DFT results

Calculations on the (10-10) PaLi2I6 surface [No. 163] (slab: large) with PET-MAD, on a structure that it relaxed and DFT didn't yield a CO adsorption energy from relaxation with a machine-learned potential of -0.26 eV.